First-principles data

At the ωB97X-D3(BJ) level, gaseous c-Si6H12⁻ (doublet, anion of: cyclohexasilane) shows a least positive SiH2 fragment charge (Hirshfeld) of -0.23 e, a most positive stockholder (Hirshfeld) charge on a single SiH2 moiety of -0.10 e, a minimum Hirshfeld spin population on a single SiH2 group of 0.03 and a highest Hirshfeld spin population on one SiH2 group of 0.32.
At the r²SCAN+rVV10//rev-vdW-DF2 level, the reaction 7 Al(CH3CH(CH2)CH3)3(g) + Ti(N(CH3)2)4(g) → Al3Ti(s) + 4 Al(CH3CH(CH2)CH3)2(N(CH3)2)(g) + 13/2 CH3CH(CH3)CH3(g) + 13/2 CH3C(CH2)CH3(g) (remark: this method missed its lab check, putting depositions too far uphill) shows a reaction energy (electronic) of -1.26 eV, a ΔG at 200 °C with each gas at 1 bar of -7.77 eV, a ΔG at 300 °C with each gas at 1 bar of -9.07 eV and a ΔG at 400 °C with each gas at 1 bar of -10.34 eV.
According to B2GP-PLYP-D3(BJ)//ωB97X-D3(BJ), the gas-phase dissociative ionization e⁻ + AuMe(PMe3) → Au(PMe3)⁺ + CH3 + 2 e⁻ (remark: not checked against measurements) has a thermochemical onset at 0 K of 8.81 eV.
At the CCSD(T)//PBE0-D3(BJ) level, the gas-phase reaction TaCl4(OEt) → TaHCl4 + MeCHO (remark: not checked against measurements) shows a ΔH_rxn at 298 K of 225.8 kJ/mol.
According to ωB97M-V/C-PCM//B3LYP-D4, the aqueous cleavage of the Si-Si bond of SiH-Si at a corner of a ten-atom cage cut from silicon and capped with H, as on a (111) face (a cluster model of silicon) by water (3 further explicit waters, in pure water, associative path) (remark: this method missed its lab check) has a Gibbs free energy of association of the separated reactants into the reactant complex at 25 °C of 29.8 kJ/mol, a relative Gibbs energy of intermediate 1 (adduct, 25 °C, separated reactants = 0) of 129.9 kJ/mol, a Gibbs free energy ΔG at 25 °C of the second transition state, in which the Si–Si bond breaks, referenced to infinitely separated reactants of 151.5 kJ/mol, a G(INT2) − G(separated reactants) at 25 °C (bond broken, new group on the center) of 143.9 kJ/mol and a ΔGPC relative to isolated reactants (T = 25 °C) of -17.5 kJ/mol.
According to HSE06, a Zr-for-Si substitution (Zr_Si) in beta-Si3N4 in P6_3/m (charge -1, spin 1/2, about Cs symmetry, nucleus: N with 3 Si at 1.73 to 1.76 Å, 3.16 Å from the atom with the most spin) has an a_iso(¹⁴N) of 23.5 MHz, a ¹⁴N anisotropic hyperfine constant b (A∥ = a + 2b) of 1.26 MHz, a ¹⁴N quadrupole coupling constant e²qQ/h of -2.16 MHz, an asymmetry of the EFG tensor of 0.26, a local spin population from Voronoi analysis of 0.048 electrons and a PAW-sphere s spin population of the atom of 0.007 electrons.
According to transition-state theory on r²SCAN+rVV10, one HF molecule in hydrogenated amorphous silicon carbide (SiC:H) with 42% H (modelled as Si40C44H60) (at one cell's bottleneck, centred 1.68 Å from the nearest atom of the undisturbed glass, closest contact H to H 1.30 Å) (remark: not checked against measurements; the glass is a bond-switching model; may hold only below about 10^4 Pa; uncertain by an order of magnitude or more; a real film may be far more permeable) has a log10(P in mol/m/s/Pa) for the given cell, dilute-gas regime, 25 °C of -20.7.
At the r²SCAN on r²SCAN+rVV10 geometries level, an N atom (in C7H12NOZr; bonded to 2 C and Zr) of the adsorbed product of the step O-Zr(C5H5)(NMe2)2* + H2O → O-Zr(C5H5)(NMe2)(OH)* + HNMe2 (earlier: ZrCp(NMe2)3 binds at O-H and loses NMe2 as HNMe2) on α-cristobalite SiO2 (101) with silanol number αOH = 4.9 nm⁻² (single silanols) (coverage 0.61 per nm²) (remark: the product may have lower forms) shows a ground-state q_Bader(N) of -1.32 e, a QTAIM charge of N in the presence of the core hole, including the hole's charge of -1.22 e and an extra electrons in the adsorbate's Bader volumes with the core hole relative to the ground state (overestimate of charge transfer) of 0.12.
At the HSE06 level, V_O–S complex near the a-SiO2/a-InGaZnO4 interface, model 2 (0.4 Å into the amorphous SiO2 from interface 1) (remark: one site in one model; this method missed its lab check) shows a one third of the trace of the 33S hyperfine tensor A, atom with the most spin, charge state +1 of 18.4 MHz.
At the r²SCAN ΔSCF on r²SCAN+rVV10 geometries level, a C atom (bonded to 2 H and 2 C; 1.7 Å above the adsorbate-free surface's top heavy atom) of intact adsorbed 3-hexyne on Mo(110) slab with a p(2×1) array of O adatoms in threefold-coordinated hollows (½ monolayer) (coverage 0.89 per nm²) (remark: its lab check passed, but had no case like this; a bond of the surface opens) shows a BE(C 1s) relative to the Fermi edge with single-line experimental calibration of 284.50 eV.
According to PBEsol, interstitial H at the (113) twin boundary in C54 TiSi2 (one solute atom per 0.72 nm², with a the shortest axis and c the longest) (remark: not checked against measurements; the fracture surfaces are metastable) has an effect of solute on work of separation, per solute atom, Rice-Wang (positive = cohesion-enhancing, negative = embrittling), ground-state solute site on either fracture surface of -0.68 eV.
At the ωB97M-V/SMD//B3LYP-D4 level, HF2⁻ attack on a Si(GeH3)F2-GeH3 cluster representing SiGe with Si–Ge bond rupture in aqueous medium (3 further explicit waters, etchant at 1 mol/L, associative path) (remark: this method missed its lab check; the change with temperature is unreliable; B3LYP-D4 and ωB97M-V disagree, so the saddle may be misplaced; ωB97M-V's barriers for Ge and SiGe are far above those from measured etch rates) shows a Gibbs free energy barrier at 80 °C (largest rise from the reactants or any preceding minimum) of 44.4 kJ/mol and a log₁₀(k_TST/s⁻¹) per bond (80 °C, [etchant] = 1 M) of 6.3.
At the r²SCAN level, an In atom (bonded to 6 O; 3.99 Å from the defect) at an O vacancy holding two H (charge +2; as one H on metal and a hydroxyl; the missing O was bonded to 2 In and 2 Zn; nearest metals Zn at 1.9 Å, In at 2.2 Å, In at 2.2 Å, Zn at 2.6 Å and Zn at 3.5 Å) in amorphous In-Ga-Zn oxide (In:Ga:Zn = 2:1:1) (remark: not checked against measurements; a learned potential made the glass; without the cell's charged background, about 0.2 eV higher per unit of positive charge; with the core hole its sign may differ) shows an initial-state In 1s core-level shift (CLS) from the mean In binding energy in the defect-free film of 0.15 eV and an initial-state indium 1s core-electron binding energy minus that of the same atom without the defect of 0.01 eV.
According to rev-vdW-DF2, CH3CH2OH* → CH3CH2O* + H* on Rh(111) precovered with 9.9 CO/nm² (1.01 nm² cell) (remark: not checked against measurements) has a ΔEr (each adsorbed species calculated separately) of 0.53 eV.
At the r²SCAN + Boltzmann transport with a constant relaxation time level, orthorhombic La3Pd4Ge4 in Immm (r2SCAN structure, axes a < b < c) (remark: this method missed its lab check on Hall coefficients for a constant mean free path; so anisotropic that a polycrystal's value can lie far from the mean) shows a normal Hall coefficient at 295 K (low field along a, negative for n-type conduction) of 4.37 ×10⁻¹⁰ m³/C, a normal Hall coefficient at 295 K (low field along b, negative for n-type conduction) of 3.38 ×10⁻¹⁰ m³/C, a low-field ordinary RH (295 K, H ∥ c) of -1.44 ×10⁻¹⁰ m³/C and a directionally averaged low-field Hall coefficient R0 at T = 295 K of 2.10 ×10⁻¹⁰ m³/C.
At the PBEsol (partly with r²SCAN force constants) + T-matrix and Boltzmann transport level, a Ta-for-Ga substitution (Ta_Ga) in ZB GaAs (neutral, 2 unpaired electrons) (remark: the same calculation in r2SCAN missed its lab check; leaves out scattering by the defect's spin or reorientation; from a small supercell, whose images affect the defect strongly) shows a κL at room temperature with 1 × 10¹⁷ defects/cm³ of 35.9 W/(m K), a lattice thermal conductivity at room temperature for a defect concentration of 1 × 10¹⁸ cm⁻³ of 35.4 W/(m K), a κph (T = 300 K, n_def = 1 × 10¹⁹ cm⁻³) of 31.8 W/(m K), a κ_latt(300 K) at a defect concentration of 1×10²⁰ cm⁻³ of 21.1 W/(m K) and a phonon heat conductivity for 1 × 10²¹ defects per cubic centimeter at room temperature of 9.15 W/(m K).
At the RPA on r²SCAN's orbitals level, an extra K atom in amorphous silicon oxycarbide with 9% C and no H (charge +1, mean over cells) (remark: not checked against measurements; the glass is a bond-switching model; a lower path may be missing; from 1 of 3 cells) shows a barrier change versus r2SCAN for 10 Å migration from the most stable site of 0.03 eV.
At the PBEsol on rescaled r²SCAN geometries level, the Ti-F pair (Ti on Al's site and F off-centre on a vacant Al site) in cubic Al in Fm-3m (108-site supercell) (remark: the same calculation in r2SCAN missed its lab check on indium's pairs in Cu and Ag; takes r2SCAN's k-mesh correction, which is too large for this functional; may include binding to the vacancy beside F; the interaction reaches far, so further shells and periodic images may matter; may not be converged with the k-mesh) shows a binding energy (most stable structure identified, positive for attraction and negative for repulsion) of 0.125 eV.
According to PBEsol, a substitutional Br atom (Br_Ge) in diamond-cubic Ge in Fd-3m (charge +1) (remark: rough, as its electronic state depends on the k-points) has a Br-Ge bond length (4 nearest Ge atoms) of 2.76 Å.
At the TASK on r²SCAN geometries level, GaN:Zn (P63mc, [Zn] = 2.7×10²¹ cm⁻³, 6.25% of Ga sites) (periodic array of neutral dopants, at the undoped r2SCAN lattice, no spin-orbit coupling) (remark: not checked against measurements) shows a Fermi level position below the valence band maximum of the undoped host at the same hole concentration with a jellium background of 0.273 eV.
According to r²SCAN+rVV10, an SnS-type monolayer of GeS (at +4% strain along the armchair axis with the other axis held, relaxed from a polar start) (remark: not checked against measurements) has an armchair lattice parameter aac of 4.780 Å, a lattice constant along the zigzag direction of 3.535 Å, a thickness t between the top and bottom planes of atoms of 2.59 Å, an off-center displacement of the metal ions along the armchair axis of 0.782 Å, an in-plane 2D polarization of 562 pC/m and a Z_eff per metal atom over its polar displacement of 3.8 e.
At the harmonic transition-state theory on r²SCAN+rVV10//rev-vdW-DF2 level, the reaction cyclo[C(C(C)(CH3))CHCHC(C)CHCH]* + O* → cyclo[C(C(C)(CH3))CHCC(C)CHCH]* + OH* on Ru(10-11) (remark: the same calculation in rev-vdW-DF2 missed its lab check on barriers) shows a log₁₀(k1/s⁻¹), forward step, per site with θ = 1 for each adsorbed reactant, T = 200 °C of -3.8, a log₁₀(k1/s⁻¹), forward step, per site with θ = 1 for each adsorbed reactant, T = 300 °C of -0.8, a log₁₀(k1/s⁻¹), forward step, per site with θ = 1 for each adsorbed reactant, T = 400 °C of 1.3 and a log10(k_rev/s⁻¹) at 300 °C, per site at unit coverages of 4.1.
At the r²SCAN-D4//PBE0-D3(BJ) level, the gas-phase reaction SnCl3(OAc) → SnCl3 + OAc (remark: not checked against measurements) shows a BDE at 298 K of 317.4 kJ/mol.
At the r²SCAN+rVV10//rev-vdW-DF2 level, the CH2CHCHCCCH2 adsorbate on the Al/Ir-terminated IrAl(110) facet (remark: the same calculation in rev-vdW-DF2 missed its lab check on binding energies) shows a ΔG_ads (harmonic approximation, 200 °C, 10 Pa) of -2.42 eV, a ΔG_ads (harmonic approximation, 300 °C, 10 Pa) of -2.09 eV and a ΔG_ads (harmonic approximation, 400 °C, 10 Pa) of -1.75 eV.